formula, space group, method, result
rhombohedral Rb₂YTe₃O₁₂, R3̄m, r²SCAN, minimum Te–O interatomic distance 1.86 Å; minimum Y–O interatomic distance 2.23 Å; minimum Rb–O interatomic distance 3.19 Å
monoclinic C₆H₆Br₂Cl₂CuN₄, P2₁/c, r²SCAN+rVV10, minimum N–H interatomic distance 1.02 Å; minimum C–H interatomic distance 1.08 Å; minimum C–N interatomic distance 1.34 Å; first-neighbor distance r(C–C) 1.38 Å; minimum C–Br interatomic distance 1.87 Å; minimum Cu–N interatomic distance 1.97 Å
Li2NiMn2TiO8, C2/m, r²SCAN+U, minimum Mn–O interatomic distance 1.90 Å; minimum Li–O interatomic distance 1.91 Å; minimum Ti–O interatomic distance 1.94 Å; minimum Ni–O interatomic distance 2.05 Å
monoclinic La₂ScZrAs₄, P2/m, r²SCAN, minimum Zr–As interatomic distance 2.79 Å; minimum Sc–As interatomic distance 2.80 Å; minimum La–As interatomic distance 3.02 Å
BaYCuS3, P21/m, r²SCAN, minimum Cu–S interatomic distance 2.33 Å; minimum Y–S interatomic distance 2.70 Å; minimum Ba–S interatomic distance 3.17 Å
monoclinic Ba₄AsN, P2/m, r²SCAN+rVV10, minimum Ba–N interatomic distance 2.78 Å; minimum Ba–As interatomic distance 3.16 Å
monoclinic Ca₃Zn₄Ga₂, C2/m, r²SCAN, first-neighbor distance r(Zn–Zn) 2.52 Å; minimum Zn–Ga interatomic distance 2.58 Å; minimum Ca–Zn interatomic distance 3.08 Å
tetragonal Mg₃In, I4/mmm, r²SCAN, minimum Mg–In interatomic distance 3.16 Å; first-neighbor distance r(Mg–Mg) 3.16 Å
trigonal Bi₂Cu₉Ti₁₂O₃₆, P3̄, r²SCAN+U, minimum Ti–O interatomic distance 1.88 Å; minimum Cu–O interatomic distance 1.95 Å; minimum Bi–O interatomic distance 2.37 Å
Ba4Zn2Ga3, C2/m, r²SCAN, minimum Zn–Ga interatomic distance 2.62 Å; first-neighbor distance r(Ga–Ga) 2.64 Å; minimum Ba–Zn interatomic distance 3.42 Å
triclinic Sr₂WN₃, P1̄, r²SCAN, minimum W–N interatomic distance 1.82 Å; minimum Sr–N interatomic distance 2.55 Å
triclinic SrCaV(PO₄)₂, P1̄, r²SCAN+U, minimum P–O interatomic distance 1.51 Å; minimum V–O interatomic distance 2.09 Å; minimum Ca–O interatomic distance 2.28 Å; minimum Sr–O interatomic distance 2.55 Å
orthorhombic YPd₃In₂, Pnma, r²SCAN, minimum Pd–In interatomic distance 2.71 Å; minimum Y–Pd interatomic distance 2.89 Å
Na3NpTi2S6, C2/m, r²SCAN, minimum Ti–S interatomic distance 2.53 Å; minimum Np–S interatomic distance 2.73 Å; minimum Na–S interatomic distance 2.75 Å
orthorhombic Ba₂LaSnSe₅, Cmc2₁, r²SCAN+rVV10, minimum Sn–Se interatomic distance 2.56 Å; minimum La–Se interatomic distance 2.88 Å; minimum Ba–Se interatomic distance 3.33 Å
Sc2Pt, Pnma, r²SCAN, minimum Sc–Pt interatomic distance 2.68 Å